First-principles data

[harmonic transition-state theory on optB88-vdW//rev-vdW-DF2] CH₂C* ⟶ CHC* + H* at the Ni-terminated (100) facet of δ-phase Ni₂Si (lattice constants b < a < c) (remark: the same calculation in rev-vdW-DF2 missed its lab check on barriers): log10 of the forward rate constant in s⁻¹ at 200 °C = 2.6, log10 of the forward rate constant in s⁻¹ at 300 °C = 4.6, log10 of the forward rate constant in s⁻¹ at 400 °C = 6.0, log10 of the site-normalized backward rate constant in s⁻¹ at unit coverages, 300 °C = 8.0
[RPBE//rev-vdW-DF2] dissociation of adsorbed cyclo[CH₂CHCHCHCHCH] into adsorbed C₆H₆ and H on the Ru(101̄5) surface (remark: not checked against measurements): ΔEr (each adsorbed species calculated separately) = -0.33 eV
[DD-r2SCAN] cubic C (carbon) in #227, interstitial boron (Bᵢ), lowest-energy configuration for each charge state (remark: a doubtful state): ε(0/+) − Ev = 1.22 eV, pressure coefficient of the (+1/0) transition level relative to the valence band maximum = 3 meV/GPa, pressure coefficient of the (+1/0) transition level relative to the conduction band, as depth below the CBM = 2 meV/GPa
[HSE06] a-Al₂O₃/a-In₃GaZn₂O₈ interface with a nearby oxygen vacancy, 2.1 Å from interface 2 in a-Al₂O₃, coordinated by 2 Al (remark: one site in one model; one charge is only metastable; not converged with the cell's size; a lower structure may be missing; this method missed its lab check): Et − Ev (+2/+1), a-In₃GaZn₂O₈ = 3.90 eV, (+2/+1) charge transition level below the CBM of amorphous In₃GaZn₂O₈ = -1.64 eV, Et − Ev (+2/+1), a-Al₂O₃ = 4.31 eV, (+2/+1) charge transition level below the CBM of amorphous Al₂O₃ = 1.13 eV, Et − Ev (+2/0), a-In₃GaZn₂O₈ = 3.16 eV, (+2/0) charge transition level below the CBM of amorphous In₃GaZn₂O₈ = -0.90 eV
[PBEsol] NH₂/NH-terminated β-Si₃N₄(0001) (6.0 NH₂ nm⁻², 6.0 NH nm⁻²), band of the rock of NH2 bonded to Si (one mode per cell) at the reacting site after the step N-H* + SiMe2(NMe2)2 → N-SiMe(NMe2)2* + CH4, 1.5 nm² supercell (remark: such values missed their lab check in r2SCAN+rVV10; the product may have lower forms): harmonic frequency ω = 905 1/cm
[HSE06 at r2SCAN's lattice] Si (silicon), gold–oxygen defect pair (Au(Si)–Oᵢ), defect charge -1, Cs point symmetry: average O–Si bond length (2 bonds of the defect O, 64-site supercell, single k-point) = 1.619 angstrom
[optB88-vdW//rev-vdW-DF2] reaction CoCp(CO)2(g) + 4 SiH2I2(g) → CoSi2(s) + CpH(g) + 2 SiI4(g) + 2 CO(g) + 7/2 H2(g) (remark: this method missed its lab check, putting depositions too far uphill): reaction energy without zero-point or thermal corrections = 0.19 eV, free energy of reaction, ΔGr, at 200 °C and a partial pressure of 1 bar for each gas = -1.65 eV, free energy of reaction, ΔGr, at 300 °C and a partial pressure of 1 bar for each gas = -2.00 eV, free energy of reaction, ΔGr, at 400 °C and a partial pressure of 1 bar for each gas = -2.35 eV
[r2SCAN] amorphous InGaZnO4, O atom (bonded to 3 In; 2.80 Å from the defect) at an O vacancy holding one H (charge +1; as H on metal; the missing O was bonded to 2 In and 1 Ga; nearest metals Ga at 1.9 Å, In at 2.1 Å, In at 2.7 Å, In at 3.5 Å and In at 3.6 Å) (remark: not checked against measurements; a learned potential made the glass; without the cell's charged background, about 0.2 eV higher per unit of positive charge; with the core hole its sign may differ): initial-state O 1s core-level shift (CLS) from the mean O binding energy in the defect-free film = -0.26 eV, initial-state ΔBE(O 1s) vs. the same atom without the defect = 0.27 eV
[transition-state theory on optB88-vdW//r2SCAN+rVV10] amorphous HfO2 with 6.7 OH per nm², H2O adsorbed on a full inhibitor layer of butylphosphonic acid (bound by BuPO3H2 + OH* → PC4H10O3* + H2O; 3.3 per nm²), 1.19 nm² cell, gas at 10 Pa (remark: r2SCAN+rVV10 missed its lab check on layers' densities and losses; includes a rearrangement of the surface; one patch of a glass that a learned potential made): log10(θ) at adsorption-desorption equilibrium for the intact molecule, 250 °C, reactions ignored = -5.3
[PBEsol at r2SCAN's lattice] c-indium sesquioxide, carbon–zinc defect pair (CO–ZnIn), charge state +3, C1 symmetry: average distance between the defect C atom and 2 neighboring O atoms = 1.284 angstrom
[rev-vdW-DF2] Al–acac bond scission (Al(acac)(CH₃)₂* → Al(CH₃)₂* + acac*) over Al/Ir-terminated IrAl(110), acac: acetylacetonate (remark: this method puts whole depositions too far uphill; a bond is so stretched that an adsorbate may be little more than its pieces): ΔEr (each adsorbed species calculated separately) = 0.63 eV
[RPBE//rev-vdW-DF2] reaction RhO(Cp)* → RhO* + (Cp)* on Rh(211) (remark: this method puts whole depositions too far uphill; a bond is so stretched that an adsorbate may be little more than its pieces): ΔEr (each adsorbed species calculated separately) = -0.15 eV
[rev-vdW-DF2] SiO₂ (amorphous, surface OH: 4.1 nm⁻²), band of the skeletal bend at N bonded to two C and Hf (mixed with the skeletal bend at Hf bonded to five C, two N and O; one mode per cell) at the reacting site before the step O-H* + O-Hf(C5H5)(NMe2)2* → (O)2Hf(C5H5)(NMe2)* + HNMe2 (earlier: HfCp(NMe2)3 binds at O-H and loses NMe2 as HNMe2), 1.5 nm² supercell (remark: such values missed their lab check in r2SCAN+rVV10; one small patch, and a learned potential made the glass; less sure, as it couples to atoms that were held): harmonic frequency ω = 306 1/cm
[B2GP-PLYP-D3(BJ)//ωB97X-D3(BJ)] gas-phase dissociation Ni(CO)2(NMe3) → Ni(CO)2 + NMe3 (remark: not checked against measurements): 0 K bond dissociation energy = 1.39 eV
[LDA] polar o-Hf₀.₅Zr₀.₅O₂ with 6.25% of the cations replaced by Al and 1.56% of the O sites left vacant as compensation, (001) layer strained biaxially by -3%, random alloy modelled by a single Hf₁₅Zr₁₅Al₂O₆₃ SQS, no domain walls, long axis as 1 and polarization direction as 3, fluorite taken as the nonpolar reference (remark: not checked against measurements): C44 = 78 GPa, C55 = 86 GPa, C66 = 135 GPa
[PBE0-D3(BJ)//ωB97X-D3(BJ)] dissociative electron ionisation of an isolated MoH(CO)₃ molecule into Mo(CO)₃⁺, atomic hydrogen and 2 outgoing electrons (remark: not checked against measurements): thermodynamic threshold energy at 0 K = 9.73 eV
[ωB97M-V//ωB97X-D3(BJ)] gas-phase electron-impact dissociative ionization GeF₄(PH₃) + e⁻ → F⁺ + GeF₃(PH₃) + 2e⁻ (remark: not checked against measurements): thermodynamic threshold energy at 0 K = 22.50 eV
[B2GP-PLYP-D3(BJ)//ωB97X-D3(BJ)] gas-phase dissociative attachment (e + Al(SH) → SH + Al⁻) (remark: not checked against measurements): thermodynamic threshold energy at 0 K = 3.56 eV
[ωB97M-V//ωB97X-D3(BJ)] gaseous RhCp(C4H6), name: (butadiene)(cyclopentadienyl)rhodium: C 2p character of the vertically ionized orbital = 59 %, Rh 4d character of the vertically ionized orbital = 34 %, √⟨r²⟩ of the orbital emptied upon vertical ionization = 2.0 angstrom
[HSE06-D3(BJ)//r2SCAN+rVV10] amorphous Al₂O₃ with 7.2 OH per 100 Å² of surface, reaction O-H* + RuCpEt(CO)2 → O-RuEt(CO)2* + CpH (RuCpEt(CO)2 = dicarbonyl(cyclopentadienyl)(ethyl)ruthenium), 1.11 nm² surface unit cell (remark: not checked against measurements; one patch of a glass that a learned potential made; the slab has a lower form): reaction energy to the adsorbed products, relative to the separated reactants = -0.24 eV, reaction energy between isolated reactants and isolated products = -0.18 eV, by-product desorption energy = 0.05 eV
[optB88-vdW//rev-vdW-DF2] surface reaction AlClI₃_ads → AlClI₂_ads + I_ads on RhAl(110), Al/Rh termination (remark: the same calculation in rev-vdW-DF2 missed its lab check; the saddle is mainly another motion than the bond's breaking; further bonds break past the saddle): ETS − EIS, with the adsorbed reactant as initial state = 0.12 eV
[ωB97M-V//ωB97X-D3(BJ)] gaseous GeO, name: germanium monoxide: O 2p character of the vertically ionized orbital = 61 %, Ge 4s character of the vertically ionized orbital = 17 %, Ge 4p character of the vertically ionized orbital = 16 %, contribution from outside the free atoms' occupied shells to the orbital emptied by vertical ionisation = 4 %, √⟨r²⟩ of the orbital emptied upon vertical ionization = 1.5 angstrom
[r2SCAN+rVV10] otherwise clean 2×1-reconstructed Si(001) with one Ge atom at the closest like top site that shares no bond with the site, reaction SiH2* → SiH* + H* (decomposition of an adsorbed fragment; the group's H moves to a surface Si atom that is bonded to its site) bridging neighbouring atoms of two dimers in one row (Si and Si), surface cell area 2.36 nm² (remark: the reference surface relaxed to a lower form): transition-state interatomic distance of the H–Si bond made in the reaction = 1.73 angstrom, transition-state interatomic distance of the Si–H bond broken in the reaction = 1.80 angstrom, minimum possible magnitude of the imaginary frequency at the saddle point = 539 1/cm
[PBEsol] interstitial N at the metastable form of the coincidence interface of tetragonal MoSi2(110) with O-terminated α-quartz SiO2(0001), Γ = 1/1.59 atoms/nm², 9:7 interface supercell, twisted by 19°, SiO₂ lattice strained 4.4% and 4% (remark: the same calculation in r2SCAN missed its lab check; an idealized interface, with no sites tried inside the SiO2; the partner has distorted; the clean interface may be only metastable; the conductor would break within itself first; the fracture surfaces are metastable; the bare oxygen-rich face may have a lower form): ΔW_sep per solute atom (Rice-Wang), solute on the MoSi₂ fracture surface, negative for embrittlement = 0.29 eV